1. Sc4ZrCu (P4/mmm), neutral Sc-on-Cu antisite, 24-atom cell, from the pure elements: DFT (PBEsol) formation energy 1.63 eV
2. rhombohedral Sr$_{2}$PdAl (R3m): HSE03 density of states within about 0.2 eV of the Fermi energy 0.727 states/eV per atom, average band velocity magnitude at E$_{F}$ 4.634 10⁵ m/s
3. monoclinic Si$_{2}$CN$_{4}$ (Pc), substitutional Fe on the Si site, substituted fraction x = 1/8: SevenNet-l3i5 (machine-learned potential) substitution energy E$_{sub}$ 4.57 eV
4. monoclinic ordered Hf$_{2.5}$Zr$_{0.5}$C$_{2}$N (C2/m): SevenNet-l3i5 (machine-learned potential) aggregate shear-wave velocity V$_{S}$ 3.470 km/s, Debye temperature from elastic constants 495.2 K
5. Ta4B3Sn (P63/mmc): DFT-LDA density of states within about 0.4 eV of the Fermi energy 0.264 states/eV per atom
6. Ge4Te3SSe4 (P1): rev-vdW-DF2 formation energy per atom -0.13 eV atom⁻¹
7. monoclinic Pd$_{3}$Nb$_{6}$S$_{16}$Br$_{2}$ (Cm), short dopant–dopant distance: PET-OMat-S (machine-learned potential) (remark: doubtful: it includes the strain energy of another functional's geometry) defect pairing energy (negative when pairing is favourable) -0.119 eV
8. monoclinic ordered WSe$_{0.5}$Te$_{1.5}$ (Cm), sheet, 4L: rVV10 (remark: doubtful) electron affinity χ 3.70 eV
9. Sr2Ni4GaGe (P21/m): DFT (r2SCAN) density of states within about 0.4 eV of the Fermi energy 0.451 states/eV per atom
10. 2H-niobium ditelluride, sheet, 2L: r2SCAN+D3(BJ) density of states within about 0.2 eV of the Fermi energy 0.950 states/eV per atom
11. orthorhombic ordered LaZnSi$_{0.5}$Ge$_{0.5}$ (C222$_{1}$): DFT (PBEsol) density of states within about 0.4 eV of the Fermi energy 0.552 states/eV per atom, G$_{H}$ 57.21 GPa, VRH Young's modulus 138.7 GPa, highest Γ-point phonon frequency of the simulation cell 341.2 cm⁻¹, enthalpy of mixing ΔH$_{mix}$ from the I$\bar{4}$m2 end members LaZnSi and LaZnGe 1.142 meV per atom, Poisson's ratio (Hill) 0.212
12. tetragonal Ta$_{2}$VW$_{3}$ (P4/mmm), neutral W-site vacancy (14-fold site), vs. pure elements, 24 atoms/cell: r2SCAN+rVV10 (remark: doubtful) formation energy 3.72 eV
13. scheelite-type europium(II) molybdate(001) slab, 11.5 Å thin film: DFT (PBEsol) highest spin moment of any atom 6.589 μB
14. CaMnOS (Cmc21), (100) surface, 5.6 Å film: DFT (r2SCAN) (remark: not the ground state) electron affinity χ 2.65 eV
15. trigonal Mn$_{2}$ZnO$_{6}$ (P$\bar{3}$1m), neutral Cu at an interstitial site, vs. pure elements, 27 atoms/cell: MS-PBEl (remark: doubtful: it includes the strain energy of another functional's geometry) formation energy -1.15 eV
16. monoclinic MgAgSe$_{2}$O$_{6}$ (C2/m), substitutional Sb on the Se site, substituted fraction x = 1/6: DFT (r2SCAN) a 8.458 Å, lattice parameter b 5.463 Å, unit-cell parameter c 6.415 Å, average of the 3 shortest interatomic distances from the doping site 1.955 Å, relative variation of the volume per atom 0.867 %
17. tetragonal ordered MgTe$_{0.5}$Se$_{0.5}$ (P4/mmm): r2SCAN+rVV10 volume 23.3 Å³ per atom
18. monoclinic Cu$_{2}$HgSnSeTe$_{3}$ (Cm), substitutional As on the Se site, substituted fraction x = 1/4: DFT (r2SCAN) density of states within about 0.4 eV of the Fermi energy 0.257 states/eV per atom
19. hexagonal Sc$_{3}$ZnGa$_{3}$Ge$_{2}$(10$\bar{1}$0) slab (P$\bar{6}$2m), 11.8 Å thin film: hybrid DFT (HSE06) density of states within about 0.2 eV of the Fermi energy 0.320 states/eV per atom
20. tetragonal Hf$_{2}$Pt$_{2}$InSb(110) slab (I$\bar{4}$2d), 4.5 Å thin film: HSEsol calculated smallest direct gap 0.317 eV
21. YSeO3F (P21/m), (010) surface, 14.0 Å film: hybrid DFT (HSE06) electron affinity χ 2.06 eV
22. MgLaPd2Zn (I-4m2): DFT (PBEsol) volume 19.7 Å³ per atom
23. trigonal Cd$_{5}$HgTe$_{6}$ (P31m): vdW-DF-cx average electron effective mass 0.04 m₀
24. MgY2MnB (P4/mmm): hybrid DFT (HSE06) magnetic moment 0.47 μB per atom
25. tetragonal LaCuIn$_{3}$(100) slab (I4mm), 4.5 Å thin film: DFT (r2SCAN) calculated E$_{gap}$ 0.00 eV
26. triclinic Y$_{6}$BiP$_{2}$Te$_{3}$ (P$\bar{1}$), substitutional Gd on the Y site (next to 1 Bi, 2 P and 3 Te), substituted fraction x = 1/18: DFT (r2SCAN) substitution energy E$_{sub}$ 0.09 eV
27. monoclinic SrSnS$_{2}$ (P2$_{1}$/m): hybrid DFT (HSE06) (remark: doubtful: it includes the strain energy of another functional's geometry) formation energy per atom -1.33 eV atom⁻¹
28. K2TeBr4I2 (C2/m), (001) surface, 19.3 Å film: DFT (PBEsol) ionization potential 5.87 eV
29. rhombohedral InNiF$_{6}$ (R$\bar{3}$): r2SCAN+rVV10 highest spin moment of any atom 2.245 μB
30. rhombohedral Mg$_{4}$Pt$_{2}$Ag (R$\bar{3}$m): PET-MAD-S 1.6 (machine-learned potential) volume 18.0 Å³ per atom
31. MgYAuCu, (110) film, about 7 Å thick, with Ag for the outermost Au: DFT (PBEsol) work function φ 3.44 eV
32. Ta2V3Rh (P63/mmc), Ti substituting for Ta, 1 in 12: DFT-LDA (remark: doubtful: it includes the strain energy of another functional's geometry) substitution energy E$_{sub}$ -0.02 eV